DFT results

r²SCAN run on Ga4Co4Ca3 in #217 finished: small-sphere absorption in water over the 400–700 nm range = 18 μm²/μm³, small-sphere absorption in water over the 700–1350 nm range = 5.4 μm²/μm³